Computed values

Task: estimate the r2SCAN+D3(BJ) result for Ge$_3$SSe$_3$Te$_2$ (P3m1, trigonal) (under biaxial strain of -1.2% in the (0001) plane).
Answer: density of states within about 0.2 eV of the Fermi level 0.483 states/eV per atom and mean in-plane stress, positive in tension -1.095 GPa

Q: What does MS1 give for C$_{14}$H$_8$O$_2$ (P2$_1$/c, monoclinic)?
A: The computed smallest direct gap is 2.648 eV.

Q: What does PBEsol+DMFT give for Na2PdBr6 (R-3)?
A: The largest lasting moment of a d shell in the paramagnet is 0.000 μB and the largest instantaneous moment of a d shell is 1.003 μB.

Q: What does PBEsol give for NbCsRb$_2$O$_4$ (I$\bar{4}$2m, tetragonal) (shear strain of +1.5% between the [001] and [100] directions) (remark: doubtful)?
A: The hole mass (harmonic mean over directions) is 2.882 m_e.

Task: estimate the r2SCAN result for K3Ag3SbAs (R3m) (at 4.5 GPa).
Answer: computed band gap 1.10 eV

Task: estimate the r2SCAN result for Pb$_5$SSe$_4$ (C2/m, monoclinic).
Answer: volume 28.9 Å³/atom

Q: What does LDA give for AuAlGeSe4 (I-4) (on the lattice of AuAlSiSe4)?
A: The electron effective mass is 0.11 m_e.

Q: What does r2SCAN give for MoNiO$_3$ (R$\bar{3}$, rhombohedral)?
A: The density is 6.619 g/cm³, the mean distance to the nearest neighbour is 1.962 Å, the lattice constant a is 4.865 Å, the lattice constant c is 14.88 Å and the mean distance from the Mo site to its 6 nearest neighbours is 2.036 Å.

Q: What does MACE-MPA-0 (machine-learned potential) give for TaHfBa$_2$O$_6$ (P4/mmm, tetragonal)?
A: The shear modulus (Hill average) is 78.14 GPa, the Young's modulus (Hill average) is 200.3 GPa, the elastic constant C11 is 254.5 GPa, the elastic constant C12 is 112.4 GPa, the elastic constant C13 is 89.96 GPa and the elastic constant C33 is 282.2 GPa.

Q: What does PBEsol+DMFT give for ZnRh$_3$Ca$_2$ (R$\bar{3}$m, rhombohedral) (-1% [0001] uniaxial strain)?
A: The largest lasting moment of a d shell in the paramagnet is 0.108 μB, the largest instantaneous moment of a d shell is 1.081 μB and the mass enhancement of the quasiparticles is 1.204.

Task: estimate the SevenNet-0 (machine-learned potential) result for Ag$_3$Co$_2$Hf$_3$ (P$\bar{6}$2m, hexagonal).
Answer: lowest optical phonon at the zone centre (negative if imaginary) 67.08 cm⁻¹

Task: estimate the SCAN result for Nb (shear strain of +5.4% between the [110] and [001] directions) (remark: doubtful: the k-mesh, or the interpolation on it, may be too coarse).
Answer: energy relative to the unstrained cell 1.958 meV/atom and shear stress 0.639 GPa

Q: What does HSE06+D3 give for C2H6Hg (P21/c)?
A: The computed smallest direct gap is 5.368 eV.

Task: estimate the r2SCAN result for Co2Pt3Ni2 (I4mm).
Answer: spin polarisation near the Fermi level -63.70 % and largest spin moment on one atom 2.180 μB

Q: What does PET-OMat-S (machine-learned potential) give for LiNiAs (F$\bar{4}$3m, cubic)?
A: The formation energy is -0.37 eV/atom.

Q: What does PBEsol give for Nb6Cr2Sn (Imm2) (-1.5% biaxial strain in the (001) plane)?
A: The density of states within about 0.2 eV of the Fermi level is 1.013 states/eV per atom, the energy relative to the unstrained cell is 6.255 meV/atom and the mean in-plane stress, positive in tension is -3.880 GPa.